Simulation summary

GGA-PBEsol predicts that HfIr<sub>2</sub>Ga (No. 139) (-1.6% (001) biaxial strain) has a minimum optical phonon frequency ω<sub>min</sub> at the Γ point (imaginary modes negative) of 123.5 cm^-1. TASK predicts that NaInSnO<sub>4</sub> (No. 82) has an electron band mass of 0.49 m₀.